NiMn2TiO6 (R3) was studied in DFT-LDA, where its largest spin moment on one atom equals 3.745 μB.
Within DFT (PBEsol), ordered Hf0.8Zr0.2Co (P4/mmm) is found to have a largest spin moment on one atom of 0.742 μB.
Al1 Cr2 (P-3m1) (parallel spin configuration) was studied in r2SCAN meta-GGA, where its largest spin moment on one atom equals 0.004 μB. Experimentally, Al1 Cr2 (I4/mmm) has an ordered moment of 0.95 μB (for Cr).
Mo1 Se6 V2 (P-6m2) (uniaxial strain ε = -1% along [11-20]) was studied in HSE06 hybrid DFT, where its largest spin moment on one atom equals 1.269 μB.